Simulation summary

HfZrO₄ (hafnium zirconate) [Pc], substitutional Mg on the Hf site adjacent to substitutional W on the Hf site (Mg_Hf–W_Hf), polar orthorhombic phase, Hf and Zr in alternate (001) planes, charge -1, spin 1/2, about C1 symmetry, nucleus: Zr with 7 O at 2.02 to 2.26 Å, 3.44 Å from the atom with the most spin
functional: DD-PBE0 on HSE06 geometries
remark: hardly checked against measurements for such a metal; the isotropic part is numerically unsure by about 3 MHz; the isotropic part lacks core polarization
⁹¹Zr isotropic hyperfine coupling constant: -14.5 MHz

monoclinic zirconium(IV) oxide, substitutional Mg on the Zr site adjacent to H in an interstitial position (Mg_Zr–Hᵢ), charge 0, spin 1/2, about C1 symmetry, nucleus: Zr with 7 O at 2.08 to 2.19 Å, 2.08 Å from the atom with the most spin
functional: DD-PBE0 on HSE06 geometries
remark: this charge is never the stable one; the isotropic part is numerically unsure by about 3 MHz; the isotropic part lacks core polarization
⁹¹Zr isotropic hyperfine coupling constant: 12.9 MHz